Calculated properties

HSE06-D3(BJ)//r2SCAN+rVV10 run on amorphous TiO2 with 4.1 OH per nm², carrying the product of O-H* + Ru(C6H6)(chd) → O-Ru(C6H6)(chd·H)*, reaction Ru(C6H6)(chd·H)* + H2 → RuH(C6H6)(chd·H)* + H* (with that H on an atom that held the fragment), 1.46 nm² cell (remark: not checked against measurements; a product has no bond to the surface, and might desorb; one patch of a glass that a learned potential made; other bonds change too) finished: reaction energy with the products still adsorbed, referenced to the separated reactants = -0.13 eV
r2SCAN+rVV10 run on Ru(0001) surface covered by disordered RuO₂ with 3.8 OH/nm² (Ru native-oxide model), reaction O-H* + hexyne → O-(hexyne·H)* (hexyne = 3-hexyne), 1.57 nm² of surface per supercell (remark: not checked against measurements; a structure isn't fully relaxed; one patch of a glass that a learned potential made; other bonds change too) finished: reaction energy with the products still adsorbed, referenced to the separated reactants = -1.78 eV
optB88-vdW//r2SCAN+rVV10 run on bare Pt(111) surface, reaction Ru(tmm)(CO)3 → Ru(tmm)(CO)2* + CO* (Ru(tmm)(CO)3 = tricarbonyl(trimethylenemethane)ruthenium) at a full inhibitor layer of butylphosphonic acid (bound by BuPO3H2 → PC4H10O3* + ½ H2; 4.8 per nm²), less one molecule per cell,, 1.67 nm² of surface per supercell (remark: not checked against measurements; the reference layer relaxed to a lower form) finished: reaction energy with the products still adsorbed, referenced to the separated reactants = -0.68 eV
HSE06-D3(BJ)//r2SCAN+rVV10 run on a-HfO₂ (6.7 OH nm⁻²) bearing O-Ru(dmpd)* from O-H* + Ru(dmpd)2 → O-Ru(dmpd)* + Hdmpd, reaction Ru(dmpd)* + H2 → RuH* + Hdmpd, 1.19 nm² of surface per supercell (remark: not checked against measurements; a structure isn't fully relaxed; one patch of a glass that a learned potential made; the precursor's own reaction is doubtful; the reference surface relaxed to a lower form) finished: ΔE_r for non-interacting reactants going to non-interacting products = 3.11 eV, desorption energy of the gaseous by-product = 3.30 eV
HSE06-D3(BJ)//r2SCAN+rVV10 run on AlN(0001), with NH2 on three in four of the top Al atoms and NH3 on the rest, carrying the product of N-H* + Ru(EtCp)(NC4H4) → N-Ru(EtCp)* + pyrrole, reaction Ru(EtCp)* + H2 → RuH* + EtCpH, 1.00 nm² cell (remark: not checked against measurements; the polar slab has an unscreened field; the precursor's own reaction is doubtful) finished: reaction energy with the products still adsorbed, referenced to the separated reactants = 1.03 eV, ΔE_r for non-interacting reactants going to non-interacting products = 3.01 eV, desorption energy of the gaseous by-product = 1.98 eV
HSE06-D3(BJ)//r2SCAN+rVV10 run on rutile SnO₂(110) bearing 4.7 on-top (terminal) OH and 4.7 bridging OH per square nanometre, reaction O-H* + HfCl4 → O-HfCl3* + HCl at a full inhibitor layer of (dimethylamino)trimethylsilane (bound by SiMe3(NMe2) + H* → SiC3H9* + C2H7N; 2.3 per nm²), less one molecule per cell,, 1.29 nm² of surface per supercell (remark: not checked against measurements; sensitive to the slab's thickness) finished: reaction energy with the products still adsorbed, referenced to the separated reactants = -1.40 eV, ΔE_r for non-interacting reactants going to non-interacting products = -1.17 eV
r2SCAN+rVV10 run on bare cubic TaN(100), distorted, reaction HfCl4 → HfCl4* (between the inhibitors) at a full inhibitor layer of 3-hexyne (bound by hexyne → C6H9* + ½ H2; 3.2 per nm²), less one molecule per cell,, 1.54 nm² of surface per supercell (remark: not checked against measurements; its electronic state is in doubt; the ideal slab's distortion is peculiar to this cell) finished: reaction energy with the products still adsorbed, referenced to the separated reactants = -3.40 eV
HSE06-D3(BJ)//r2SCAN+rVV10 run on OH-terminated amorphous SiO₂ (4.1 OH nm⁻²), reaction [C7H5O2]* + MoO2Cl2 → Cl* + [C7H5O2]MoO2Cl at a full inhibitor layer of benzoic acid (bound by PhCOOH + OH* → C7H5O2* + H2O; 3.4 per nm²), less one molecule per cell,, 1.45 nm² of surface per supercell (remark: not checked against measurements; one patch of a glass that a learned potential made; the slab has a lower form) finished: ΔE_r for non-interacting reactants going to non-interacting products = 0.77 eV
rev-vdW-DF2//r2SCAN+rVV10 run on bare TiC(100), reaction Ru(dmbd)(CO)3 → C9H9O3Ru* + H* (by C-H scission; Ru(dmbd)(CO)3 = tricarbonyl(2,3-dimethylbutadiene)ruthenium), 1.21 nm² cell (remark: not checked against measurements) finished: E(adsorbed products) − E(separated reactants), with the surface annealed = -0.84 eV
HSE06-D3(BJ)//r2SCAN+rVV10 with a ωB97M-V cluster correction run on Si(100)-(2×1), with one H on each dimer atom, carrying the product of Si-H* + Ru(dmpd)2 → Si-Ru(dmpd)* + Hdmpd (with further changes of bonds), reaction RuH(dmpd)* + H2 → RuH2* + Hdmpd, 1.18 nm² of surface per supercell (remark: not checked against measurements; other bonds change too; the precursor's own reaction is doubtful) finished: reaction energy with the products still adsorbed, referenced to the separated reactants = -0.13 eV, ΔE_r for non-interacting reactants going to non-interacting products = 1.65 eV, desorption energy of the gaseous by-product = 1.78 eV
HSE06-D3(BJ)//r2SCAN+rVV10 run on Si0.5Ge0.5(100)-(2×1), with one H on each dimer atom, reaction Si-H* + MoF6 → Si-MoF5* + HF, 1.22 nm² cell (remark: not checked against measurements; one random arrangement of the alloy) finished: ΔE_r for non-interacting reactants going to non-interacting products = -0.07 eV
optB88-vdW//r2SCAN+rVV10 run on bare Co(0001) surface, reaction Mo(NtBu)2(NMe2)2 → Mo(NtBu)(NMe2)2* + NtBu* (Mo(NtBu)2(NMe2)2 = bis(tert-butylimido)bis(dimethylamido)molybdenum), 1.47 nm² of surface per supercell (remark: not checked against measurements) finished: E(adsorbed products) − E(separated reactants), with the surface annealed = -3.48 eV
r2SCAN+rVV10 run on bare NiAl(110), reaction Ru(dmbd)(CO)3 → C9H9O3Ru* + H* (by C-H scission; Ru(dmbd)(CO)3 = tricarbonyl(2,3-dimethylbutadiene)ruthenium), 0.92 nm² cell (remark: not checked against measurements; other bonds change too) finished: reaction energy with the products still adsorbed, referenced to the separated reactants = -1.34 eV
r2SCAN+rVV10 run on bare Mo(110) surface, reaction HfCp2Me2 → C12H15Hf* + H* (by C-H scission; HfCp2Me2 = bis(cyclopentadienyl)dimethylhafnium), 1.12 nm² of surface per supercell (remark: not checked against measurements; other bonds change too) finished: reaction energy with the products still adsorbed, referenced to the separated reactants = -3.96 eV
optB88-vdW//r2SCAN+rVV10 run on bare TiN(100), reaction [C7H6O]* + Ru(tmm)(CO)3 → [C7H6O]Ru(tmm)(CO)2* + CO (Ru(tmm)(CO)3 = tricarbonyl(trimethylenemethane)ruthenium) at a full inhibitor layer of benzaldehyde (bound by benzaldehyde → benzaldehyde*; 2.2 per nm²), 1.78 nm² cell (remark: not checked against measurements; other bonds change too) finished: ΔE_r for non-interacting reactants going to non-interacting products = 0.69 eV
optB88-vdW//r2SCAN+rVV10 run on hydroxylated monoclinic ZrO2(-111), with 4.5 bridging OH per nm², carrying the product of O-H* + MoO2(acac)2 → O-MoO2(acac)* + Hacac, reaction MoO2(acac)* + H2 → (MoO2(acac)·H2)* (with its H-H bond parted), 1.33 nm² of surface per supercell (remark: not checked against measurements; its electronic state is in doubt) finished: reaction energy with the products still adsorbed, referenced to the separated reactants = 0.23 eV
rev-vdW-DF2//r2SCAN+rVV10 run on amorphous Ta2O5 with 4.7 OH per nm², carrying the product of O-H* + Ru(acac)3 → O-Ru(acac)2* + Hacac, reaction Ru(acac)2* + H2 → RuH(acac)* + Hacac, 1.27 nm² of surface per supercell (remark: not checked against measurements; a structure isn't fully relaxed; one patch of a glass that a learned potential made; the slab has a lower form) finished: reaction energy with the products still adsorbed, referenced to the separated reactants = 0.70 eV, ΔE_r for non-interacting reactants going to non-interacting products = 1.24 eV
optB88-vdW//r2SCAN+rVV10 run on F-terminated amorphous Al₂O₃ (7.2 F nm⁻²), reaction Ru(PhEt)(Et-chd) → Ru(PhEt)* + Et-chd (Ru(PhEt)(Et-chd) = (1-ethyl-1,4-cyclohexadiene)(ethylbenzene)ruthenium), 1.11 nm² of surface per supercell (remark: not checked against measurements; one patch of a glass that a learned potential made; the slab has a lower form) finished: reaction energy with the products still adsorbed, referenced to the separated reactants = 0.12 eV, ΔE_r for non-interacting reactants going to non-interacting products = 0.79 eV, desorption energy of the gaseous by-product = 0.67 eV
optB88-vdW//r2SCAN+rVV10 run on amorphous MoO₃ slab with a surface OH density of 4.1 per nm², modeling the native oxide on molybdenum, reaction O-H* + Ru(EtCp)(dmpd) → O-Ru(EtCp)* + Hdmpd (Ru(EtCp)(dmpd) = (2,4-dimethylpentadienyl)(ethylcyclopentadienyl)ruthenium), 1.46 nm² of surface per supercell (remark: not checked against measurements; one patch of a glass that a learned potential made) finished: ΔE_r for non-interacting reactants going to non-interacting products = -0.28 eV
HSE06-D3(BJ)//r2SCAN+rVV10 run on hydroxylated hexagonal La₂O₃(0001) (10.0 OH/nm²), reaction [C4H9S]* + MoO2Cl2 → Cl* + [C4H9S]MoO2Cl at a full inhibitor layer of butanethiol (bound by BuSH + OH* → C4H9S* + H2O; 5.8 per nm²), less one molecule per cell,, 1.20 nm² of surface per supercell (remark: not checked against measurements; other bonds change too; the slab has a lower form; the surface has many forms, and lower ones may exist) finished: ΔE_r for non-interacting reactants going to non-interacting products = -0.03 eV
r2SCAN+rVV10 run on bare W(110) surface, reaction [C6H6N]* + WOCl4 → Cl* + [C6H6N]WOCl3* at a full inhibitor layer of aniline (bound by aniline → C6H6N* + ½ H2; 2.7 per nm²), 1.48 nm² of surface per supercell (remark: not checked against measurements) finished: reaction energy with the products still adsorbed, referenced to the separated reactants = -1.67 eV
optB88-vdW//r2SCAN+rVV10 run on bare Cu(111) surface, reaction [C2H3O2]* + HfCp2Me2 → Me* + [C2H3O2]Hf(C5H5)2Me* (HfCp2Me2 = bis(cyclopentadienyl)dimethylhafnium) at a full inhibitor layer of acetic acid (bound by AcOH → C2H3O2* + ½ H2; 6.7 per nm²), less one molecule per cell,, 1.48 nm² of surface per supercell (remark: not checked against measurements) finished: reaction energy with the products still adsorbed, referenced to the separated reactants = -1.43 eV
RPBE//r2SCAN+rVV10 run on β-Mo₂N-type W₂N(001), tetragonal, bare, reaction Ru(EtCp)2 → C14H17Ru* + H* (by C-H scission, with the H going to the surface's N; Ru(EtCp)2 = bis(ethylcyclopentadienyl)ruthenium), 1.46 nm² of surface per supercell (remark: not checked against measurements; its electronic state is in doubt; the slab has a lower form) finished: reaction energy with the products still adsorbed, referenced to the separated reactants = 0.91 eV
RPBE//r2SCAN+rVV10 run on bare WC(0001) with an outermost W layer, reaction MoO2Cl2 → MoOCl* + O* + Cl* (in which further bonds part too), 0.88 nm² of surface per supercell (remark: not checked against measurements; other bonds change too) finished: E(adsorbed products) − E(separated reactants), with the surface annealed = -3.51 eV